* BaPdBi2 [Cmcm, No. 63]: optPBE-vdW mean atomic volume 32.0 Å^3/atom
* Cu3NbS3Se [R3m, No. 160]: DFT (PBEsol) long-wavelength refractive index n∞ averaged over polarisation directions 2.666
* ordered Zn0.5Cd0.5O [P-4m2, No. 115]: PET-MAD-S 1.6 (machine-learned potential) mean atomic volume 13.8 Å^3/atom
* AgSb [P21/m, No. 11]: MS-PBEl mean atomic volume 21.9 Å^3/atom
* Ga2AlBAs4 [R3m, No. 160]: DFT (PBEsol) enthalpy of formation -0.12 eV atom⁻¹
* BiAsS3 [Pmn21, No. 31]: rVV10 harmonic mean of the directional hole effective masses 0.845 m_e, maximum zone-centre phonon frequency ω_max of the modelled cell 335.4 cm⁻¹
* BaPb2Br5Cl [Cm, No. 8]: DFT (PBEsol) total (electronic + ionic) dielectric constant 14.6
* Ag2AuTlTiS4 [P-42m, No. 111]: r2SCAN meta-GGA harmonic mean of the directional hole effective masses 0.631 m_e, maximum zone-centre phonon frequency ω_max of the modelled cell 391.3 cm⁻¹